crystal  space group  system  method  remark  surface energy [J/m2]
Co2MnO5(OH)  Pmn2_1  (001) face  r2SCAN+rVV10  -  1.6
Ca5P3  Pnma  (001) face  r2SCAN+rVV10  -  0.7
Ti2ON2  P1  (-311) face  DFT (r2SCAN)  -  1.2
Fe8Al  R-3  (02-21) face  DFT (r2SCAN)  -  2.5
BaAl2I8  P-4n2  (101) face  DFT (r2SCAN)  perhaps lowered by a distortion  0.1
CoNiB  Pnma  (112) surface  DFT (r2SCAN)  -  2.4
MgSnN2  Pna2_1  (110) face  DFT (r2SCAN)  -  1.8
NaMn4N4  I4/m  (130) face  DFT (r2SCAN)  -  1.1